Computed values

α-cristobalite SiO2(101) terminated by 4.9 non-geminal single silanol groups per nm², reaction O-AlMe(OiPr)* + H → O-Al(OiPr)* + CH4 (ligand's removal by a hydrogen atom; following O-H* + AlMe2(OiPr) → O-AlMe(OiPr)* + CH4; the grafted Al is bonded to one O and one OH of the surface), cell cross-section 1.63 nm² parallel to the surface by rev-vdW-DF2//r2SCAN+rVV10 (remark: not checked against measurements) -> activation energy with respect to the adsorbed reactant 0.60 eV, apparent barrier referenced to separated reactants 0.55 eV, E_a,rev (from adsorbed products) 1.79 eV, overall energy barrier including desorption (largest rise from any state to a later one) 0.60 eV